Simulation summary

r²SCAN+rVV10 gives the band of the wag of CH2 bonded to C and Ru (mixed with the bend of OH bonded to Si; the lower in wavenumber of 2 such; one mode per cell) at the reacting site after the step O-H* + Ru(EtCp)(dmpd) → O-Ru(dmpd)* + EtCpH (dmpd = 2,4-dimethylpentadienyl) on (101) surface of α-cristobalite SiO2 with 4.9 Q³ silanols/nm² (1.6 nm² cell) (remark: such values missed their lab check in r2SCAN+rVV10; the product may have lower forms) a band position (harmonic approximation) of 1004 cm^-1.

PBEsol at r²SCAN's lattice predicts that N on O's site next to N on O's site in hexagonal La2O3 in P-3m1 (charge +4, at a 4-fold site of O, Ci but nearly C2h symmetry, local vibrational mode: the only one, mainly a stretch of N-N) (remark: its lab check passed, but had no case like this) has a harmonic wavenumber ν̃ of 2171 cm^-1.

PBEsol at r²SCAN's lattice predicts that hafnium-site silicon complexed with interstitial oxygen (Si(Hf)–O(i)) in ZrHfO4 in #7 (polar orthorhombic phase, Hf and Zr in alternate (001) planes, charge -2, at a 3-fold site of O, C1 symmetry, local vibrational mode: the highest of 3 found about its light atoms, mainly a stretch of Si-O) (remark: its lab check passed, but had no case like this) has a harmonic wavenumber ν̃ of 833 cm^-1.

PBEsol predicts that the band of the rock of CH3 bonded to N (the 2nd highest in wavenumber of 3 such; one mode per cell) at the reacting site after the step N-H* + Mo(NtBu)2(NMe2)2 → N-Mo(NtBu)2(NMe2)* + HNMe2 on β-Si3N4(0001) surface terminated with 6.0 NH2 and 6.0 NH per nm² (1.5 nm² cell) (remark: such values missed their lab check in r2SCAN+rVV10; the product may have lower forms) has a band position (harmonic approximation) of 1089 cm^-1.

PBEsol predicts that the band of the C-C stretch of CH bonded to two C and Ru (mixed with the bend of CH bonded to two C and Ru; the higher in wavenumber of 2 such; 2 modes per cell) at the reacting site after the step RuCp2 → Ru(C5H5)* + C5H5* on clean Ta(110) (1.2 nm² cell) (remark: such values missed their lab check in r2SCAN+rVV10; the product may have lower forms) has a harmonic band position averaged over modes with intensities as weights of 1346 cm^-1.

r²SCAN+rVV10 predicts that the band of the rock of CH3 bonded to N (mixed with the rock of CH3 bonded to C; the lower in wavenumber of 2 such; 4 modes per cell) at the reacting site after the step Hf(NEtMe)4 → Hf(NEtMe)3* + NEtMe* on clean (100) face of germanium with p(2×2)-ordered buckled dimers (1.3 nm² cell) (remark: the product may have lower forms) has a harmonic band position averaged over modes with intensities as weights of 1121 cm^-1 and a harmonic band position after H → D exchange of 876 cm^-1.

r²SCAN+rVV10 gives the band of the antisymmetric deformation of CH3 bonded to Al (2 modes per cell) at the reacting site before the step Cl* + AlMe2* → AlMe2Cl (earlier: AlMe2Cl monomer dissociates at its bond to Cl) on bare Ir(111) (1.0 nm² cell) (remark: such values missed their lab check in r2SCAN+rVV10) a harmonic band position averaged over modes with intensities as weights of 1427 cm^-1 and a harmonic band position after H → D exchange of 1033 cm^-1.

PBEsol gives the band of the Si-H stretch of SiH2 bonded to C and Si (2 modes per cell) at the reacting site after the step SiH3CH3(g) → SiH2CH3* + H* (at the two atoms of one dimer (bare Si and bare Si)) on clean Si0.5Ge0.5(001) with the 2×1 reconstruction (2.5 nm² cell) (remark: the product may have lower forms) a harmonic band position averaged over modes with intensities as weights of 2122 cm^-1.